Computed values

| formula | system | functional | remark | result |
|---|---|---|---|---|
| isolated system of one neutral chromium atom and one neutral mercury atom | lowest state found, E(AB) − E(A) − E(B) | scalar-relativistic LDA | not checked against measurements | interaction energy (1.3 Å apart) 48.45 eV; interaction energy (1.4 Å apart) 32.56 eV; interaction energy (1.5 Å apart) 21.81 eV; interaction energy (1.6 Å apart) 14.50 eV; interaction energy (1.8 Å apart) 5.942 eV; interaction energy (2 Å apart) 2.055 eV |
| isolated system of one neutral boron atom and one neutral phosphorus atom | lowest state found, E(AB) − E(A) − E(B) | scalar-relativistic Hartree-Fock | not checked against measurements | interaction energy (0.07 Å apart) 9757.2 eV; interaction energy (0.1 Å apart) 5801.8 eV; interaction energy (0.125 Å apart) 4081.9 eV; interaction energy (0.15 Å apart) 3022.4 eV; interaction energy (0.2 Å apart) 1844.2 eV; interaction energy (0.25 Å apart) 1224.2 eV |
| isolated system of one neutral hydrogen atom and one neutral yttrium atom | lowest state found, E(AB) − E(A) − E(B) | scalar-relativistic MP2 | not checked against measurements | interaction energy (0.6 Å apart) 65.02 eV; interaction energy (0.7 Å apart) 39.21 eV; interaction energy (0.8 Å apart) 24.13 eV; interaction energy (0.9 Å apart) 14.95 eV; interaction energy (1 Å apart) 9.076 eV; interaction energy (1.1 Å apart) 5.154 eV |
| an isolated pair of neutral Be and Ga atoms | lowest electronic state found, relative to the separate atoms | scalar-relativistic MP2 | not checked against measurements | interaction energy (0.35 Å apart) 709.3 eV; interaction energy (0.4 Å apart) 515.5 eV; interaction energy (0.45 Å apart) 383.4 eV; interaction energy (0.5 Å apart) 287.2 eV; interaction energy (0.6 Å apart) 163.0 eV; interaction energy (0.7 Å apart) 95.80 eV |
| isolated system of one neutral sodium atom and one neutral magnesium atom | lowest state found, E(AB) − E(A) − E(B) | scalar-relativistic Hartree-Fock | not checked against measurements | interaction energy (0.1 Å apart) 9939.4 eV; interaction energy (0.125 Å apart) 6985.6 eV; interaction energy (0.15 Å apart) 5172.7 eV; interaction energy (0.2 Å apart) 3115.0 eV; interaction energy (0.25 Å apart) 1994.1 eV; interaction energy (0.3 Å apart) 1323.4 eV |
| an isolated pair of neutral Be and Ir atoms | lowest electronic state found, relative to the separate atoms | scalar-relativistic LDA | not checked against measurements | interaction energy (0.15 Å apart) 8962.7 eV; interaction energy (0.2 Å apart) 4939.2 eV; interaction energy (0.25 Å apart) 3013.7 eV; interaction energy (0.3 Å apart) 1973.3 eV; interaction energy (0.35 Å apart) 1343.5 eV; interaction energy (0.4 Å apart) 936.6 eV |
| isolated system of one neutral oxygen atom and one neutral sulfur atom | lowest state found, E(AB) − E(A) − E(B) | scalar-relativistic CCSD(T) | not checked against measurements | interaction energy (0.8 Å apart) 66.29 eV; interaction energy (0.9 Å apart) 33.02 eV; interaction energy (1 Å apart) 14.34 eV; interaction energy (1.1 Å apart) 4.091 eV; interaction energy (1.2 Å apart) -1.333 eV; interaction energy (1.3 Å apart) -3.993 eV |
| an isolated pair of neutral He and Zr atoms | lowest electronic state found, relative to the separate atoms | scalar-relativistic CCSD(T) | not checked against measurements | interaction energy (0.07 Å apart) 9537.7 eV; interaction energy (0.1 Å apart) 5580.3 eV; interaction energy (0.125 Å apart) 3870.4 eV; interaction energy (0.15 Å apart) 2805.5 eV; interaction energy (0.2 Å apart) 1626.7 eV; interaction energy (0.25 Å apart) 1047.6 eV |
| isolated system of one neutral manganese atom and one neutral rubidium atom | lowest state found, E(AB) − E(A) − E(B) | scalar-relativistic CCSD(T) | not checked against measurements; less sure, as one determinant describes the pair poorly | interaction energy (1.5 Å apart) 16.51 eV; interaction energy (1.6 Å apart) 11.84 eV; interaction energy (2 Å apart) 4.497 eV; interaction energy (2.2 Å apart) 2.830 eV; interaction energy (2.4 Å apart) 2.031 eV |
| an isolated pair of neutral Ba and Ir atoms | lowest electronic state found, relative to the separate atoms | scalar-relativistic MP2 | not checked against measurements; less sure, as one determinant describes the pair poorly | interaction energy (0.6 Å apart) 2513.4 eV; interaction energy (0.8 Å apart) 866.5 eV; interaction energy (0.9 Å apart) 537.4 eV |
| an isolated pair of neutral He and Mg atoms | lowest electronic state found, relative to the separate atoms | scalar-relativistic CCSD(T) | not checked against measurements | interaction energy (2 Å apart) 0.719 eV; interaction energy (2.2 Å apart) 0.488 eV; interaction energy (2.4 Å apart) 0.325 eV; interaction energy (2.6 Å apart) 0.211 eV; interaction energy (2.8 Å apart) 0.134 eV; interaction energy (3 Å apart) 0.083 eV |
| isolated system of one neutral zinc atom and one neutral xenon atom | lowest state found, E(AB) − E(A) − E(B) | scalar-relativistic CCSD(T) | not checked against measurements | interaction energy (1.6 Å apart) 17.63 eV; interaction energy (1.8 Å apart) 9.133 eV; interaction energy (2 Å apart) 4.992 eV; interaction energy (2.2 Å apart) 2.868 eV; interaction energy (2.4 Å apart) 1.702 eV; interaction energy (2.6 Å apart) 1.022 eV |
| isolated system of one neutral calcium atom and one neutral selenium atom | lowest state found, E(AB) − E(A) − E(B) | scalar-relativistic Hartree-Fock | not checked against measurements | interaction energy (0.25 Å apart) 7505.9 eV; interaction energy (0.3 Å apart) 4883.0 eV; interaction energy (0.35 Å apart) 3365.4 eV; interaction energy (0.4 Å apart) 2424.2 eV; interaction energy (0.45 Å apart) 1736.1 eV; interaction energy (0.5 Å apart) 1247.2 eV |
| isolated system of one neutral bromine atom and one neutral tellurium atom | lowest state found, E(AB) − E(A) − E(B) | scalar-relativistic MP2 | not checked against measurements | interaction energy (2 Å apart) 0.355 eV; interaction energy (2.2 Å apart) -1.775 eV; interaction energy (2.4 Å apart) -2.360 eV |
| isolated system of one neutral boron atom and one neutral platinum atom | lowest state found, E(AB) − E(A) − E(B) | scalar-relativistic r2SCAN | not checked against measurements; lacks spin-orbit coupling, which matters here | interaction energy (1.4 Å apart) -2.137 eV; interaction energy (1.5 Å apart) -4.360 eV |
| isolated system of one neutral germanium atom and one neutral ruthenium atom | lowest state found, E(AB) − E(A) − E(B) | scalar-relativistic Hartree-Fock | not checked against measurements | interaction energy (1.3 Å apart) 41.89 eV; interaction energy (1.4 Å apart) 26.53 eV; interaction energy (1.5 Å apart) 16.51 eV; interaction energy (1.6 Å apart) 10.17 eV; interaction energy (1.8 Å apart) 3.585 eV; interaction energy (2 Å apart) 0.925 eV |
| isolated system of one neutral beryllium atom and one neutral cobalt atom | lowest state found, E(AB) − E(A) − E(B) | scalar-relativistic r2SCAN | not checked against measurements | interaction energy (0.1 Å apart) 7789.8 eV; interaction energy (0.125 Å apart) 5447.2 eV; interaction energy (0.15 Å apart) 3988.0 eV; interaction energy (0.2 Å apart) 2303.3 eV; interaction energy (0.25 Å apart) 1416.7 eV; interaction energy (0.3 Å apart) 917.7 eV |
| isolated system of one neutral sulfur atom and one neutral lanthanum atom | lowest state found, E(AB) − E(A) − E(B) | scalar-relativistic Hartree-Fock | not checked against measurements | interaction energy (0.25 Å apart) 9337.3 eV; interaction energy (0.3 Å apart) 6164.7 eV; interaction energy (0.35 Å apart) 4146.0 eV; interaction energy (0.4 Å apart) 2904.7 eV; interaction energy (0.45 Å apart) 2112.2 eV; interaction energy (0.5 Å apart) 1581.9 eV |
| isolated system of one neutral fluorine atom and one neutral cadmium atom | lowest state found, E(AB) − E(A) − E(B) | scalar-relativistic r2SCAN | not checked against measurements | interaction energy (0.2 Å apart) 8069.9 eV; interaction energy (0.25 Å apart) 4974.5 eV; interaction energy (0.3 Å apart) 3250.9 eV; interaction energy (0.35 Å apart) 2243.8 eV; interaction energy (0.4 Å apart) 1614.1 eV; interaction energy (0.45 Å apart) 1180.0 eV |
| isolated system of one neutral titanium atom and one neutral antimony atom | lowest state found, E(AB) − E(A) − E(B) | scalar-relativistic CCSD(T) | not checked against measurements | interaction energy (1.3 Å apart) 50.40 eV; interaction energy (1.4 Å apart) 33.67 eV; interaction energy (1.6 Å apart) 14.65 eV; interaction energy (2.4 Å apart) -1.274 eV |
| an isolated pair of neutral Ti and Pb atoms | lowest electronic state found, relative to the separate atoms | scalar-relativistic ωB97M-V | not checked against measurements | interaction energy (0.3 Å apart) 10103.6 eV; interaction energy (0.35 Å apart) 6765.6 eV; interaction energy (0.4 Å apart) 4638.3 eV; interaction energy (0.45 Å apart) 3281.6 eV; interaction energy (0.5 Å apart) 2392.7 eV; interaction energy (0.6 Å apart) 1338.6 eV |
| isolated system of one neutral lithium atom and one neutral tantalum atom | lowest state found, E(AB) − E(A) − E(B) | scalar-relativistic r2SCAN | not checked against measurements | interaction energy (0.125 Å apart) 9209.7 eV; interaction energy (0.15 Å apart) 6576.1 eV; interaction energy (0.2 Å apart) 3636.5 eV; interaction energy (0.25 Å apart) 2200.0 eV; interaction energy (0.3 Å apart) 1431.4 eV; interaction energy (0.35 Å apart) 978.0 eV |
| an isolated pair of neutral I and Cs atoms | lowest electronic state found, relative to the separate atoms | scalar-relativistic r2SCAN | not checked against measurements | interaction energy (0.35 Å apart) 10341.3 eV; interaction energy (0.4 Å apart) 7216.5 eV; interaction energy (0.45 Å apart) 5174.1 eV; interaction energy (0.5 Å apart) 3801.5 eV; interaction energy (0.6 Å apart) 2102.4 eV; interaction energy (0.7 Å apart) 1272.0 eV |
| isolated system of one neutral argon atom and one neutral potassium atom | lowest state found, E(AB) − E(A) − E(B) | scalar-relativistic MP2 | not checked against measurements | interaction energy (2.8 Å apart) 0.252 eV; interaction energy (3 Å apart) 0.146 eV; interaction energy (3.25 Å apart) 0.084 eV; interaction energy (3.5 Å apart) 0.053 eV |
| an isolated pair of neutral Ru and Sn atoms | lowest electronic state found, relative to the separate atoms | scalar-relativistic PBE0 | not checked against measurements | interaction energy (0.8 Å apart) 605.9 eV; interaction energy (0.9 Å apart) 377.0 eV; interaction energy (1 Å apart) 243.3 eV; interaction energy (1.1 Å apart) 159.0 eV; interaction energy (1.2 Å apart) 104.2 eV; interaction energy (1.3 Å apart) 67.74 eV |
| isolated system of one neutral beryllium atom and one neutral magnesium atom | lowest state found, E(AB) − E(A) − E(B) | scalar-relativistic r2SCAN | not checked against measurements | interaction energy (1.2 Å apart) 11.69 eV; interaction energy (1.3 Å apart) 9.110 eV; interaction energy (1.4 Å apart) 7.137 eV; interaction energy (1.5 Å apart) 5.615 eV; interaction energy (1.6 Å apart) 4.175 eV; interaction energy (1.8 Å apart) 2.190 eV |
| isolated system of one neutral silicon atom and one neutral tantalum atom | lowest state found, E(AB) − E(A) − E(B) | scalar-relativistic Hartree-Fock | not checked against measurements | interaction energy (0.6 Å apart) 795.5 eV; interaction energy (0.7 Å apart) 469.1 eV; interaction energy (0.8 Å apart) 295.0 eV |
| isolated system of one neutral titanium atom and one neutral selenium atom | lowest state found, E(AB) − E(A) − E(B) | scalar-relativistic ωB97M-V | not checked against measurements | interaction energy (0.6 Å apart) 714.1 eV; interaction energy (0.7 Å apart) 435.3 eV; interaction energy (0.8 Å apart) 277.4 eV; interaction energy (0.9 Å apart) 178.3 eV; interaction energy (1 Å apart) 114.3 eV; interaction energy (1.1 Å apart) 73.05 eV |
| isolated system of one neutral hafnium atom and one neutral tantalum atom | lowest state found, E(AB) − E(A) − E(B) | scalar-relativistic ωB97M-V | not checked against measurements | interaction energy (0.9 Å apart) 433.8 eV; interaction energy (1 Å apart) 256.6 eV |
| isolated system of one neutral xenon atom and one neutral hafnium atom | lowest state found, E(AB) − E(A) − E(B) | scalar-relativistic MP2 | not checked against measurements; lacks spin-orbit coupling, which matters here | interaction energy (2 Å apart) 7.957 eV; interaction energy (2.2 Å apart) 3.986 eV; interaction energy (2.4 Å apart) 1.956 eV; interaction energy (2.6 Å apart) 0.977 eV; interaction energy (2.8 Å apart) 0.514 eV; interaction energy (3 Å apart) 0.288 eV |
| an isolated pair of neutral Zn and Os atoms | lowest electronic state found, relative to the separate atoms | scalar-relativistic MP2 | not checked against measurements | interaction energy (0.9 Å apart) 269.1 eV |
| isolated system of one neutral carbon atom and one neutral molybdenum atom | lowest state found, E(AB) − E(A) − E(B) | scalar-relativistic r2SCAN | not checked against measurements | interaction energy (0.9 Å apart) 58.52 eV; interaction energy (1 Å apart) 31.34 eV; interaction energy (1.1 Å apart) 15.51 eV; interaction energy (1.2 Å apart) 6.256 eV; interaction energy (1.3 Å apart) 0.860 eV; interaction energy (1.4 Å apart) -2.202 eV |